DFT results

HSE06 on r²SCAN geometries run on amorphous InGaZnO4, In atom (neighbours O at 2.15, 2.15, 2.19, 2.19, 2.23 and 2.24 Å; nearest metal Ga at 2.96 Å; 4.83 Å from the defect) at an O vacancy (charge +1; the missing O was bonded to 1 In, 1 Ga and 1 Zn; nearest metals Ga at 1.7 Å, Zn at 2.1 Å, In at 2.2 Å, Zn at 2.8 Å and Zn at 3.0 Å) (remark: a learned potential made the glass; this form is never the stable one in HSE06) finished: s-channel spin population in the atom's projector augmented-wave sphere = 0.001 electrons, p spin population ρ_p inside the atom's PAW sphere = 0.001 electrons, net spin of d character in the atom's projector augmented-wave sphere = 0.001 electrons